Simulation summary

Compound	Theory	Conduction-band offset (second layer minus the first layer) [eV]	Valence-band offset (first layer minus the second layer) [eV]	Computed energy gap of the first layer [eV]	Computed energy gap of the second layer [eV]
In0.9375Al0.0625As0.875Sb0.125/In0.6875Al0.3125As0.375Sb0.625 heterostructure on GaSb(001)	HSE06 + spin-orbit coupling	0.645	-0.295	0.250	0.600